Calculated properties

Compound & Symmetry & Case & Functional & Calculated band-gap energy [eV] \\
\hline
YInSe$_{3}$ & P2$_{1}$/m & (010) surface, 4.1 Å thin film & HSE06 & 2.53 \\